compound  space group  case  method  remark  result
CaZnSi2  R-3m  -  r2SCAN+D3(BJ)+SOC  doubtful  density of states within about 0.2 eV of the Fermi level 0.359 states/eV per atom
SiSTe  R-3m  -0.75% biaxial strain in the (0001) plane  rVV10  -  density of states within about 0.2 eV of the Fermi level 0.415 states/eV per atom; energy relative to the unstrained cell 1.197 meV/atom; mean in-plane stress, positive in tension -1.182 GPa